DFT results

crystal; symmetry; system; method; remark; result
isolated Fe adatom on Ag(111) at an A step (square microfacet); -; -; r2SCAN+rVV10; this method missed its lab check on barriers; "hopping barrier on the upper terrace 0.088 eV; hopping barrier along the step's foot 0.351 eV; barrier for descending the step by a hop, from its upper edge 0.561 eV; Ehrlich-Schwoebel barrier by a hop (descent saddle less terrace saddle) 0.497 eV; barrier for descending the step by exchange, from its upper edge 0.236 eV; Ehrlich-Schwoebel barrier by exchange (descent saddle less terrace saddle) 0.172 eV"
amorphous In-Ga-Zn oxide (In:Ga:Zn = 1:1:2); -; O atom (neighbours Ga at 1.90 Å (which has 4 O), Zn at 1.94 Å (4 O), Ga at 2.06 Å (5 O), In at 2.41 Å (5 O)), defect-free, quenched sample 8; LAK ΔSCF on r2SCAN geometries; "not checked against measurements; a learned potential made the glass"; core-level O 1s binding-energy shift (relative to its element's mean in the defect-free film) 0.26 eV
Cu2Al3; P-3m1; freestanding 0.78 nm (10-10) film, 7 atomic layers, both faces Al-terminated; RPBE on rescaled r2SCAN geometries; this method missed its lab check on elements' work functions; work function 4.32 eV
amorphous SiO2 on an amorphous InGaZnO4 substrate; -; "O vacancy with added Cl (charge +1; 2.5 Å into the amorphous InGaZnO4 from the interface; nearest its centre are Cl at 0.0 Å, Zn at 2.4 Å and Ga at 2.7 Å) in a stack"; PBEsol on HSE06 geometries; "atoms' shifts narrowly missed their lab check; one small model of the interface; includes a wider rearrangement of the stack"; "initial-state O 1s binding-energy shift caused by the defect (one atom 3.0 Å from the defect's centre, the higher in value of 2 sorts there) 0.42 eV; initial-state O 1s binding-energy shift caused by the defect (one atom 3.2 Å from the defect's centre) 0.36 eV; initial-state O 1s binding-energy shift caused by the defect (mean over 2 atoms 3.3 Å from the defect's centre, the lower in value of 2 sorts there) 0.06 eV; initial-state O 1s binding-energy shift caused by the defect (mean over 2 atoms 3.3 Å from the defect's centre, the higher in value of 2 sorts there) 0.41 eV; initial-state O 1s binding-energy shift caused by the defect (one atom 3.4 Å from the defect's centre) 0.21 eV; initial-state O 1s binding-energy shift caused by the defect (one atom 3.5 Å from the defect's centre) 0.07 eV"
gas-phase dissociative electron attachment e⁻ + Se(NH2)(OtBu) → Se(OtBu) + NH2⁻; -; -; PBE0-D3(BJ)//ωB97X-D3(BJ); not checked against measurements; thermochemical threshold energy at 0 K 1.97 eV
α-cristobalite SiO2(101) with 2.4 OSiMe3 and 2.4 OH per nm²; -; "C atom (in a molecule with no bond to the surface; bonded to 3 H and N; one of 4 alike) of intact adsorbed W(NtBu)2(NMe2)2, coverage 0.61 per nm²"; r2SCAN+rVV10; one of several forms of this termination; "shortest bond length C-H 1.09 Å; longest bond length C-H 1.10 Å; bond length C-N 1.45 Å; height above the adsorbate-free surface's top heavy atom 0.5 Å"
AlN; -; nearest-neighbor Si_Al–Zn_Al pair, charge +1, spin 1/2, about C1 symmetry, nucleus: N with 3 Al at 1.84 to 1.89 Å and 1 Zn at 1.95 Å, 3.28 Å from the atom with the most spin; r2SCAN on HSE06 geometries; in a test radical the isotropic part was over 25% off the all-electron value; "isotropic ¹⁴N hyperfine coupling a 3.54 MHz; axial ¹⁴N hyperfine coupling b (A∥ = a + 2b) 3.48 MHz"
amorphous Ga-Zn mixed oxide with a molar Ga-to-Zn ratio of 2:1; -; "O atom (bonded to 2 Ga and 2 Zn; 3.06 Å from the defect) at interstitial H (charge -1; as a hydroxyl; nearest metals Ga at 2.4 Å, Zn at 2.7 Å, Ga at 2.7 Å, Ga at 3.0 Å and Zn at 3.1 Å)"; LAK on r2SCAN geometries; "such values missed their lab check; a learned potential made the glass; metals trap two of the electrons"; quadrupole coupling C_Q of ¹⁷O 3.72 MHz
β-Ga2O3; C2/m; nearest-neighbor Cl_O–N_O pair, charge +1, spin 1/2, on the O site with 3 Ga at a mean 1.91 Å and the O site with 3 Ga at a mean 1.87 Å, about C1 symmetry, nucleus: Cl with 3 Ga at 2.28 to 2.41 Å, part of the defect, 3.15 Å from the atom with the most spin; r2SCAN on HSE06 geometries; -; "quadrupole coupling eQVzz/h of ³⁵Cl -14.4 MHz; net spin on the atom (in its Voronoi cell) 0.005 electrons"
gas-phase silylation TS for MoO2Br2 + Si2Cl6 → MoO2(SiCl3)Br + SiBrCl3; -; singlet path; ωB97X-D3(BJ); -; "Mo-Br distance (breaking bond) 2.64 Å; Mo-Br Mayer bond order (breaking bond) 0.62; Si-Si distance (breaking bond) 2.64 Å; Si-Si Mayer bond order (breaking bond) 0.54; Mo-Si distance (forming bond) 2.84 Å; Mo-Si Mayer bond order (forming bond) 0.35"
single Au adatom at a close-packed step on vicinal Nb(110); -; -; r2SCAN+rVV10; "this method missed its lab check on barriers; the program warned about an electronic state; the slab's magnetism may be an artefact"; "hopping barrier on the upper terrace 0.388 eV; hopping barrier along the step's foot 0.404 eV; barrier for descending the step by a hop, from its upper edge 0.477 eV; Ehrlich-Schwoebel barrier by a hop (descent saddle less terrace saddle) 0.269 eV; barrier for descending the step by exchange, from its upper edge 0.759 eV; Ehrlich-Schwoebel barrier by exchange (descent saddle less terrace saddle) 0.551 eV"
HfO2; Pca21; F on O's site next to Sr on Hf's site, charge 0, spin 1/2, on the O site with 3 Hf at a mean 2.10 Å, about C1 symmetry, nucleus: Hf with 7 O at 2.02 to 2.27 Å, 2.08 Å from the atom with the most spin; PBEsol on HSE06 geometries; "this charge is never the stable one; the electron may be partly the host's own"; net spin on the atom (in its Voronoi cell) -0.009 electrons
single Co adatom at a close-packed step on vicinal V(110); -; -; RPBE; "the adatom is metastable, as it's lower once it enters or rearranges the surface; functionals disagree on its spin"; energy at the step's foot relative to the terrace -0.434 eV
amorphous Ga-Zn mixed oxide with a molar Ga-to-Zn ratio of 5:1; -; "Ga atom (neighbours O at 1.83, 1.86 and 1.88 Å; H at 1.56 Å; nearest metal Ga at 3.19 Å; 1.56 Å from the defect) at an O vacancy holding one H (charge +1; as H on metal; the missing O was bonded to 3 Ga; nearest metals Ga at 1.7 Å, Ga at 2.3 Å, Ga at 2.5 Å, Ga at 2.9 Å and Ga at 3.3 Å)"; LAK on r2SCAN geometries; "such values missed their lab check; a learned potential made the glass"; "quadrupole coupling C_Q of ⁷¹Ga -17.7 MHz; field-gradient asymmetry η 0.35"
clean TiN(100); -; "etch step *NH2 + *NH → *N + NH3(g) (NH3 forming from NH2 and a neighbouring NH; once the site has reacted with 3 HCl), 1.16 nm² cell"; rev-vdW-DF2//r2SCAN+rVV10; "not checked against measurements; its electronic state is in doubt; the initial surface may have a lower form; the reference surface relaxed to a lower form"; reaction energy (to the adsorbed products, before desorption) -1.16 eV
Ta(CH3O)5(NH2) on N-terminated ε-TaN(10-11); -; -; rev-vdW-DF2; some starts fell apart, so it may be short-lived; "net Bader charge on the adsorbate -1.04 e; work function change on adsorption (one adsorbate per 1.96 nm²) -0.99 eV; highest harmonic wavenumber of the adsorbate 3445 cm-1"
CH3C on the Al/Cu-terminated (101) facet of the θ phase of CuAl2; -; -; rev-vdW-DF2; -; "net Bader charge on the adsorbate -1.53 e; work function change on adsorption (one adsorbate per 1.41 nm²) -0.12 eV; highest harmonic wavenumber of the adsorbate 2962 cm-1"
Cu; Fm-3m; Cl randomly substituted for Cu, 5.8 per 100 lattice sites; PBEsol; -; "density 8.73 g/cm³; volume change from the perfect crystal with as many sites (uncertain by 0.5 points or more) 4.6 %"
clean Si(111)-(2×2) with adatoms; -; "reaction In(CH3)3(g) → In(CH3)2* + CH3* (dissociative adsorption; In(CH3)2 goes to the Si rest atom and CH3 to the Si adatom) at an adatom and the nearest rest atom (bare Si and bare Si), 1.54 nm² cell"; transition-state theory on RPBE//r2SCAN+rVV10; r2SCAN+rVV10 missed its lab check on barriers; log10 of the rate constant of crossing the barrier in s⁻¹ (from the adsorbed state, 400 °C) 12.1
TiAl; P4/mmm; L10 structure, in tension along [100], other stresses relaxed; r2SCAN; "not checked against measurements; run without spin, though a magnetic state lies lower at the highest stress; approximate; only a few wavevectors were tested"; "true stress at the first instability (by a soft phonon) 16.6 GPa; engineering tensile strain at the first instability 14.4 %"
hexagonal La2O3; -; nearest-neighbor Al_La–H_i pair, charge 0, spin 1/2, about C1 symmetry, nucleus: La with 7 O at 2.33 to 2.76 Å, 6.75 Å from the atom with the most spin; PBEsol on HSE06 geometries; "this charge is never the stable one; the cell is far too small for this state; the isotropic part lacks core polarization"; "isotropic ¹³⁹La hyperfine coupling a 22.0 MHz; axial ¹³⁹La hyperfine coupling b (A∥ = a + 2b) -0.36 MHz"
a-InGaZnO (In:Ga:Zn = 4:1:1); -; O atom (neighbours Ga at 1.93 Å (which has 4 O), In at 2.11 Å (5 O), In at 2.13 Å (5 O), In at 2.24 Å (6 O)), defect-free, quenched sample 5; r2SCAN; "not checked against measurements; a learned potential made the glass"; initial-state O 1s binding-energy shift (relative to its element's mean in the defect-free film) 0.86 eV
the gas-phase dissociative ionization e⁻ + PtCl2(cod) → PtCl(cod) + Cl⁺ + 2 e⁻; -; cod: 1,5-cyclooctadiene; r2SCAN-D4//ωB97X-D3(BJ); not checked against measurements; thermochemical threshold energy at 0 K 16.76 eV
bixbyite Y2O3; -; nearest-neighbor V_O–V_Y pair, charge 0, spin 1/2, on the Y site with 6 O at a mean 2.28 Å, about C1 symmetry, nucleus: O with 3 Y at 2.12 to 2.22 Å, 3.28 Å from the atom with the most spin; HSE06; "this charge is never the stable one; the sign means little, as η is near 1"; "quadrupole coupling eQVzz/h of ¹⁷O -1.39 MHz; field-gradient asymmetry η 0.93"